DFT results

formula; system; method; remark; result
CH4 adsorbed on Si-terminated NbSi2(10-12) with 15.6 × 10¹⁴ atoms/cm² of predeposited Si; 1.53 nm² cell; rev-vdW-DF2; "an adsorbed state may be short-lived; the layer has a lower arrangement that the search missed; the layer is metastable"; "Bader charge on the adsorbate (net) -0.03 e; ΔΦ (after minus before adsorption) -0.03 eV; highest adsorbate normal-mode frequency (harmonic approximation) 3050 cm⁻¹"
COOH on Mo(110) with 1.7 preadsorbed C6H6 per nm²; 1.75 nm² cell; rev-vdW-DF2; -; "Bader charge on the adsorbate (net) -0.99 e; ΔΦ (after minus before adsorption) 0.11 eV; highest adsorbate normal-mode frequency (harmonic approximation) 3540 cm⁻¹"
CH3CH2OH adsorbed on Ir(111) precovered with 2.5 Me-amd per nm²; 1.61 nm² cell, Me-amd: N,N'-dimethylacetamidinate; rev-vdW-DF2; -; "Bader charge on the adsorbate (net) -0.08 e; ΔΦ (after minus before adsorption) 0.16 eV; highest adsorbate normal-mode frequency (harmonic approximation) 3337 cm⁻¹"
atomic Ru adsorbed on Ru/Si-terminated CsCl-type RuSi(110) precovered with 4.1 F per nm²; 0.97 nm² cell; rev-vdW-DF2; the surface itself rearranges; "Bader charge on the adsorbate (net) -0.64 e; ΔΦ (after minus before adsorption) -0.27 eV; highest adsorbate normal-mode frequency (harmonic approximation) 185 cm⁻¹"
AlEt3 adsorbed on bare bixbyite Y2O3(111); coverage 0.52 per nm², intact; r2SCAN+rVV10; -; "Bader charge on the adsorbate (net, positive for electron loss) -0.02 e; VL shift upon adsorption 0.16 eV"
CF2/RuO2(110) adsorption system with a bare substrate; coverage 0.85 per nm², intact; r2SCAN+rVV10; "the slab's magnetism is unchecked; the slab's magnetism is probably much exaggerated"; "Bader charge on the adsorbate (net, positive for electron loss) 0.40 e; change in surface work function due to the adsorbate 0.20 eV; adsorbate magnetic moment, Hirshfeld spin analysis, magnitude 0.03 μ_B"
MoO2Cl2 adsorbate on the clean (100) surface of nickel; coverage 1.04 per nm², intact; r2SCAN+rVV10; at best metastable, as a reacted form is lower in r2SCAN+rVV10; "Bader charge on the adsorbate (net, positive for electron loss) -1.10 e; change in surface work function due to the adsorbate 0.31 eV; adsorbate magnetic moment, Hirshfeld spin analysis, magnitude 0.42 μ_B"
Al(CH3)2Cl adsorbed on Al/Co-terminated CoAl(110) precovered with 14.3 Al per nm²; 0.91 nm² cell; rev-vdW-DF2; it may split as it lands; "Bader charge on the adsorbate (net) -0.98 e; ΔΦ (after minus before adsorption) -0.13 eV; highest adsorbate normal-mode frequency (harmonic approximation) 3016 cm⁻¹"
CH2CCHC/Rh(100) adsorption system; -; rev-vdW-DF2; -; "Bader charge on the adsorbate (net) -0.59 e; adsorbate-induced work function change, one adsorbate per 1.16 nm² -0.48 eV; highest adsorbate normal-mode frequency (harmonic approximation) 3016 cm⁻¹"
SiH2I on CH2CHCH2-covered, Si-terminated CoSi2(111) (CH2CHCH2 coverage 6.3 nm⁻²); 1.12 nm² cell; rev-vdW-DF2; "the surface itself rearranges; the layer rearranges into a higher form than its reference, and a lower one may exist; the search may have missed a lower arrangement of the layer"; "Bader charge on the adsorbate (net) -0.32 e; ΔΦ (after minus before adsorption) 0.12 eV; highest adsorbate normal-mode frequency (harmonic approximation) 2218 cm⁻¹"
atomic hydrogen on the Si-terminated (011) surface of IrSi (lattice axes b < a < c), precovered with 5.1 OH per nm²; 1.57 nm² cell; rev-vdW-DF2; -; "Bader charge on the adsorbate (net) -0.05 e; ΔΦ (after minus before adsorption) -0.02 eV; highest adsorbate normal-mode frequency (harmonic approximation) 2135 cm⁻¹"
cyclo[C(CH2)CHCCHCH]* on D0₂₃-ZrAl3(110), Al termination; -; rev-vdW-DF2; -; "Bader charge on the adsorbate (net) -2.27 e; adsorbate-induced work function change, one adsorbate per 1.47 nm² -0.10 eV; highest adsorbate normal-mode frequency (harmonic approximation) 3104 cm⁻¹"
C2H6 on a free-standing WS2 monolayer; coverage 0.72 per nm², intact; r2SCAN+rVV10; -; "Bader charge on the adsorbate (net, positive for electron loss) -0.01 e; VL shift upon adsorption -0.03 eV"
W(C6H6)/W(110) adsorption system; -; rev-vdW-DF2; an adsorbate's ring lies on the surface, and has nearly left its metal; Bader charge on the adsorbate (net) -1.24 e
CH3CHCH3 on the (001) face of Al/Cu-terminated η2-CuAl in the b < c < a setting; -; rev-vdW-DF2; -; "Bader charge on the adsorbate (net) -0.72 e; adsorbate-induced work function change, one adsorbate per 1.23 nm² 0.00 eV; highest adsorbate normal-mode frequency (harmonic approximation) 2969 cm⁻¹"
H2O on F-precovered Ru(0001) (11.8 F/nm²); 1.02 nm² cell; rev-vdW-DF2; -; "Bader charge on the adsorbate (net) 0.19 e; ΔΦ (after minus before adsorption) -0.16 eV; highest adsorbate normal-mode frequency (harmonic approximation) 3274 cm⁻¹"